Calculated properties

According to PBEsol, BaAgFeAs₂ (F222) has a net magnetic moment of 0.00 μB/atom.
According to PBE, MgV4Ge11 (P4mm) has a net magnetic moment of 0.01 μB/atom.
At the PBE level, Hf2CrN3 (P-3m1) (+1.5% biaxial strain in the (0001) plane) (remark: doubtful) shows a net magnetic moment of 0.34 μB/atom.
At the PBEsol level, AgCo (R-3m) (lattice fixed to that of RhCo) shows a net magnetic moment of 0.81 μB/atom.